Calculated properties

- titanium interstitial in amorphous AlN, charge 0 e, most stable site in each amorphous cell, cell-averaged: r2SCAN+rVV10 on r2SCAN geometries (remark: not checked against measurements; a learned potential made the glass) solution energy referenced to bulk Ti 0.80 eV, solution energy relative to a free titanium atom -4.08 eV
- NbSi2 (P6222), calcium replacing silicon (Ca_Si), rich limits from the elemental reference phases or the onset of spontaneous vacancy formation, neglecting secondary compound phases: DFT-r2SCAN (remark: not checked against measurements) solution energy of Ca under Nb-rich conditions, relative to bulk Ca 2.56 eV, solution energy of Ca under Si-rich conditions, relative to bulk Ca 3.36 eV
- RhSi (Pnma), vanadium interstitial defect: RPBE on r2SCAN geometries (remark: not checked against measurements) solution energy of V relative to bulk V 2.89 eV
- molybdenum interstitial in amorphous ZrSiO4, charge 0 e, most stable site in each amorphous cell, cell-averaged: DFT-r2SCAN (remark: not checked against measurements; a learned potential made the glass) solution energy referenced to bulk Mo 3.49 eV, solution energy relative to a free molybdenum atom -2.13 eV
- NiSi2 (Fm-3m), palladium replacing silicon (Pd_Si), rich limits from the elemental reference phases or the onset of spontaneous vacancy formation, neglecting secondary compound phases: PBEsol on r2SCAN geometries (remark: not checked against measurements; may not be converged with the cell's size) solution energy of Pd under Ni-rich conditions, relative to bulk Pd -1.59 eV, solution energy of Pd under Si-rich conditions, relative to bulk Pd -0.91 eV
- an extra Sn atom in amorphous La2O3, charge +3, Fermi level at mid-gap, mean over cells' lowest sites: r2SCAN+rVV10 on r2SCAN geometries (remark: not checked against measurements; a learned potential made the glass; an electronic state is unsure; the glass settled further in some cells) solution energy referenced to bulk Sn 0.25 eV, solution energy relative to a free tin atom -3.14 eV
- IrSi (Pnma), fluorine interstitial defect (F_i), F at its most stable position, relative to F2 gas: RPBE on rescaled r2SCAN geometries (remark: not checked against measurements) dissolution energy neglecting zero-point vibrations 0.90 eV, ZPE-corrected solution energy (ZPE from r2SCAN) 0.93 eV
- AuAl2 (Fm-3m), niobium replacing gold (Nb_Au): RPBE on r2SCAN geometries (remark: not checked against measurements) defect formation energy of dissolved Nb, chemical potentials fixed by bulk Nb and bulk Au 3.56 eV
- NbN (P-6m2), chromium interstitial defect (Cr_i): optB86b-vdW on r2SCAN geometries (remark: not checked against measurements) solution energy of Cr relative to bulk Cr 7.44 eV
- vitreous GeS2, one CH4 molecule, site of lowest insertion energy in one supercell, nearest atom of the unperturbed glass 3.81 Å from its center, tightest contact H–S 3.12 Å: rev-vdW-DF2 on r2SCAN+rVV10 geometries (remark: not checked against measurements; a learned potential made the glass) E(host + dissolved gas) − E(host) − E(free gas) -0.35 eV
- RuSi (Pm-3m), helium interstitial defect (He_i), He(g) → He at the minimum-energy site, neighbors: 1 Si, 1 Ru: DFT-r2SCAN (remark: not checked against measurements) dissolution energy neglecting zero-point vibrations 6.10 eV, zero-point-corrected energy of solution ΔE_sol 6.23 eV
- Nb2N (P-31m), tungsten interstitial defect (W_i): PBEsol on r2SCAN geometries (remark: not checked against measurements) solution energy of W relative to bulk W 6.69 eV
- Ni3Si (Pm-3m), cobalt interstitial defect (Co_i): RPBE on r2SCAN geometries (remark: not checked against measurements) solution energy of Co relative to bulk Co 3.49 eV
- TiAlN2 (I41/amd), interstitial B, most stable site, B next to 3 N and 1 Al, B taken from B2H6 with release of H2: RPBE on rescaled r2SCAN geometries (remark: not checked against measurements) dissolution energy neglecting zero-point vibrations 5.21 eV, ZPE-corrected solution energy (ZPE from r2SCAN) 4.94 eV
- TiSi (Pnma), Be on Ti's site, rich limits set by the pure elements or spontaneous vacancies, ignoring other compounds: RPBE on r2SCAN geometries (remark: not checked against measurements) solution energy of Be under Ti-rich conditions, relative to bulk Be 3.15 eV, solution energy of Be under Si-rich conditions, relative to bulk Be 1.67 eV
- PtAl2 (Fm-3m), iodine interstitial defect (I_i), most stable configuration, I on the site of a displaced Pt atom, 8 Al and 1 Pt neighboring I, host Pt left off lattice positions, I from HI with H2 evolution: DFT-r2SCAN (remark: not checked against measurements; the lowest interstitial has a host atom off its site, which may take a high barrier to reach; in the undisturbed crystal it would dissolve less, bind to vacancies much more strongly and perhaps move faster) dissolution energy neglecting zero-point vibrations 2.36 eV, zero-point-corrected energy of solution ΔE_sol 2.37 eV
- amorphous Na2Si2O5, one triplet O2 molecule, at one cell's lowest site, centred 2.54 Å from the nearest atom of the undisturbed glass, closest contact O to Na 2.42 Å: rev-vdW-DF2 on r2SCAN+rVV10 geometries (remark: not checked against measurements; a learned potential made the glass; the search can miss sites where the gas takes an electron or reacts) E(host + dissolved gas) − E(host) − E(free gas) -0.02 eV
- WC (P-6m2), cadmium interstitial defect (Cd_i): RPBE on r2SCAN geometries (remark: not checked against measurements; it pushes an atom of C off its site) solution energy of Cd relative to bulk Cd 14.34 eV
- Pd2Si (P-62m), iridium interstitial defect (Ir_i): DFT-r2SCAN (remark: not checked against measurements; it pushes an atom of Pd off its site) solution energy of Ir relative to bulk Ir 0.45 eV
- ZrSi2 (Cmcm), rhodium replacing zirconium (Rh_Zr), rich limits from the elemental reference phases or the onset of spontaneous vacancy formation, neglecting secondary compound phases: PBEsol on r2SCAN geometries (remark: not checked against measurements) solution energy of Rh under Zr-rich conditions, relative to bulk Rh 2.23 eV, solution energy of Rh under Si-rich conditions, relative to bulk Rh -0.05 eV
- Ta2C (P-3m1), O bound to the Ta vacancy, O at Ta vacancy, 5 Ta and 1 C neighbours, host C displaced off lattice sites, vacancy formation included, O from H2O releasing H2, elemental Ta reference: r2SCAN+rVV10 on rescaled r2SCAN geometries (remark: not checked against measurements) dissolution energy neglecting zero-point vibrations 4.20 eV, ZPE-corrected solution energy (ZPE from r2SCAN) 3.98 eV
- extra Sr atom in phosphosilicate glass with one P to eight Si, charge 0 e, most stable site in each amorphous cell, cell-averaged: DD-PBE0 on r2SCAN geometries (remark: not checked against measurements; the glass is a bond-switching model) solution energy relative to a free strontium atom -3.51 eV
- Ti2N (P42/mnm), indium replacing nitrogen (In_N): optB86b-vdW on r2SCAN geometries (remark: not checked against measurements) heat of solution of indium (references: bulk In, N2) 10.24 eV
- vitreous MgSiO3, one N2 molecule, site of lowest insertion energy in one supercell, nearest atom of the unperturbed glass 2.3 Å from its center, tightest contact N–Mg 2.39 Å: r2SCAN+rVV10 (remark: not checked against measurements; a learned potential made the glass; bonds of the glass change) E(host + dissolved gas) − E(host) − E(free gas) 0.27 eV, ΔZPE of dissolution 0.06 eV